crystal	space group	case	functional	remark	result
RuAl3	P-3m1	-	M06-SX	-	density of states within about 0.2 eV of the Fermi level 0.363 states/eV per atom
Mo2Sn3Sb	Fmm2	-	PBEsol+SOC	-	density of states within about 0.2 eV of the Fermi level 0.519 states/eV per atom
ordered Sn0.5Ge0.25Si0.25	Pmm2	at 2 GPa	DFT-HSE06	-	density of states within about 0.2 eV of the Fermi level 0.013 states/eV per atom
Y2GeC	R-3m	on the lattice of Y2SnC	DFT-r2SCAN	-	density of states within about 0.2 eV of the Fermi level 0.236 states/eV per atom; mean Fermi velocity 7.132 10⁵ m/s
TiCu2Al	F-43m	-	SOGGA11	-	density of states within about 0.2 eV of the Fermi level 0.608 states/eV per atom; mean Fermi velocity 3.192 10⁵ m/s
HfWSe2Te2	P-6m2	-	DFT-HSE06	-	density of states within about 0.2 eV of the Fermi level 0.227 states/eV per atom
ZrNbZn6	P4/mmm	-	DFT-PBEsol	-	density of states within about 0.2 eV of the Fermi level 0.513 states/eV per atom; shear modulus (Hill average) 63.94 GPa; Young's modulus (Hill average) 163.5 GPa; elastic constant C11 175.4 GPa; elastic constant C12 99.06 GPa; elastic constant C13 95.04 GPa
V2TaSn	Cmcm	-2.25% biaxial strain in the (001) plane, other dimensions held	BLYP	-	density of states within about 0.2 eV of the Fermi level 0.889 states/eV per atom
CaYPt2	P4/mmm	-	DFT (LDA)	-	density of states within about 0.2 eV of the Fermi level 0.402 states/eV per atom; mean Fermi velocity 7.331 10⁵ m/s
PdNiGeSi	Pmc21	-	AM05	-	density of states within about 0.2 eV of the Fermi level 0.278 states/eV per atom
HfTi2Zn3	P-3m1	-	DFT-r2SCAN	-	density of states within about 0.2 eV of the Fermi level 0.364 states/eV per atom
Y2AsSe	Pmmn	on the lattice of La2AsSe	DFT-r2SCAN	-	density of states within about 0.2 eV of the Fermi level 0.365 states/eV per atom
Ti2CN	Pnnm	on the lattice of Zr2CN	DFT-r2SCAN	-	density of states within about 0.2 eV of the Fermi level 0.413 states/eV per atom
TiV2C2	R-3m	-	AM05	-	density of states within about 0.2 eV of the Fermi level 0.345 states/eV per atom
WInO4	Cmmm	+3% biaxial strain in the (001) plane	TPSS	-	density of states within about 0.2 eV of the Fermi level 0.199 states/eV per atom; energy relative to the unstrained cell 18.63 meV/atom; mean in-plane stress, positive in tension 8.264 GPa
Hf2CuH2	I4/mmm	-	DFT-HSE06	doubtful: it relaxed to a cell whose proportions differ from the given one's by over 8%	density of states within about 0.2 eV of the Fermi level 0.248 states/eV per atom; shear modulus (Hill average) 50.81 GPa; Young's modulus (Hill average) 136.3 GPa; elastic constant C11 203.5 GPa; elastic constant C12 102.9 GPa; elastic constant C13 120.2 GPa
Mo4N3	I4/mmm	-	r2SCAN+SOC	-	density of states within about 0.2 eV of the Fermi level 0.904 states/eV per atom
LaZn	Pm-3m	-	DFT-r2SCAN	-	density of states within about 0.2 eV of the Fermi level 1.013 states/eV per atom; mean Fermi velocity 4.027 10⁵ m/s
Ta2RhRu	P4/mmm	on the lattice of Ta2RhCo	DFT (LDA)	-	density of states within about 0.2 eV of the Fermi level 0.859 states/eV per atom; mean Fermi velocity 4.702 10⁵ m/s
ZrTiC	Pmmn	-	SCAN+rVV10	-	density of states within about 0.2 eV of the Fermi level 0.649 states/eV per atom
MgZr3Au2NiAl2	Amm2	on the lattice of MgZr3Ir2NiAl2	DFT-HSE06	doubtful: it relaxed to a cell whose proportions differ from the given one's by over 8%	density of states within about 0.2 eV of the Fermi level 0.491 states/eV per atom
Ba4SbP	P4/mmm	on the lattice of Ba4AsP	DFT-HSE06	-	density of states within about 0.2 eV of the Fermi level 0.391 states/eV per atom
TaIr2Cu	I4/mmm	+1.6% biaxial strain in the (001) plane	BLYP	-	density of states within about 0.2 eV of the Fermi level 0.464 states/eV per atom; mean Fermi velocity 5.626 10⁵ m/s; energy relative to the unstrained cell 4.159 meV/atom; mean in-plane stress, positive in tension 2.731 GPa
HfCu4Al3	P4/mmm	on the lattice of HfIr4Al3	DFT-PBEsol	-	density of states within about 0.2 eV of the Fermi level 0.308 states/eV per atom